Within PBE0@PBE, a sheet of Sb2STe2 (remark: doubtful) is found to have an ionization energy of 6.3 eV.

Within PBE, a nanosheet of MoW2S6 (+0.5% in-plane biaxial strain) is found to have an ionization energy of 5.8 eV.

A nanosheet of Ga2SeS (-0.5% in-plane biaxial strain) was studied in PBE (remark: doubtful), where its ionization energy equals 6.2 eV.

Within PBE, a nanosheet of MoS2 (molybdenum disulfide) is found to have an ionization energy of 5.9 eV.

A nanosheet of Bi4Se3Te3 was studied in PBE+D4, where its ionization energy equals 5.7 eV.

A nanosheet of MoTe2 (molybdenum ditelluride) was studied in HSE03, where its ionization energy equals 5.1 eV.

A sheet of Zn3GeSSe2Te was studied in PBE, where its ionization energy equals 5.0 eV.

Within HSE06, a sheet of HfSSe is found to have an ionization energy of 6.2 eV.

A nanosheet of Mo2WS4TeSe (-1.5% in-plane biaxial strain) was studied in PBE0@PBE (remark: doubtful), where its ionization energy equals 5.7 eV.

A nanosheet of Bi2BrICl4 (+1% in-plane biaxial strain) was studied in PBE (remark: doubtful), where its ionization energy equals 7.3 eV.

A sheet of SnPtSe4 was studied in r2SCAN, where its ionization energy equals 5.7 eV.

A sheet of BiSbSe2Te was studied in optB86b-vdW, where its ionization energy equals 5.8 eV.

Within LAK, a sheet of In2SeS (remark: doubtful) is found to have an ionization energy of 6.6 eV.

Within HSE06@PBE, a nanosheet of GeSb2Te4 (GST124) (-0.5% in-plane uniaxial strain perpendicular to the shortest lattice vector) (remark: doubtful) is found to have an ionization energy of 4.7 eV.

Within PBE, a nanosheet of GaS (gallium(II) sulfide) is found to have an ionization energy of 6.3 eV.

A nanosheet of AlGaTe2 was studied in PBE0@PBE (remark: doubtful), where its ionization energy equals 6.3 eV.

A nanosheet of CdO (cadmium oxide) (+2.4% in-plane biaxial strain) was studied in HSE06, where its ionization energy equals 5.1 eV.

Within r2SCAN, a nanosheet of Mo2W2Se3STe4 (remark: doubtful) is found to have an ionization energy of 5.7 eV.

A nanosheet of MoW3Se8 (fixed W3MoS8 cell) was studied in PBEsol, where its ionization energy equals 5.1 eV.

Within MS2, a nanosheet of WSSe (remark: doubtful) is found to have an ionization energy of 5.2 eV.

A nanosheet of ZnCdF4 (uniaxially strained by +1.2% along a shortest lattice vector) was studied in HSE06@PBE, where its ionization energy equals 10.7 eV.

Within PBEsol, a nanosheet of TeI (tellurium monoiodide) (+1.5% in-plane biaxial strain) is found to have an ionization energy of 5.4 eV.

Within revPBE, a nanosheet of MoSe2 (molybdenum diselenide) (+0.5% in-plane biaxial strain) is found to have an ionization energy of 5.4 eV.

A nanosheet of GeBi2S2Te2 was studied in WC (remark: doubtful), where its ionization energy equals 5.5 eV.

A nanosheet of Ge2Bi3SbTe8 (+3% in-plane biaxial strain) was studied in PBEsol, where its ionization energy equals 5.3 eV.

Within HSE06, a sheet of HfS2 is found to have an ionization energy of 7.0 eV.

A nanosheet of ScSb3Se2Te4 (uniaxial strain of +4.8% in the sheet plane, transverse to the shortest primitive vector, no Poisson relaxation) was studied in HSE06 (remark: doubtful), where its ionization energy equals 5.3 eV.

A nanosheet of SnTiS4 was studied in RPBE, where its ionization energy equals 6.3 eV.

A sheet of WMoSe4 was studied in PBEsol, where its ionization energy equals 5.3 eV.

A nanosheet of GaInSe2 was studied in PBEsol (remark: doubtful), where its ionization energy equals 6.1 eV.

Within HSE06, a nanosheet of SnPbO2 (uniaxially strained by +0.75% along a shortest lattice vector) (remark: doubtful: the step to a band edge, which was taken from another method's bands, may not hold here) is found to have an ionization energy of 6.3 eV.

Within HSE06, a nanosheet of Sn2SSe is found to have an ionization energy of 4.4 eV.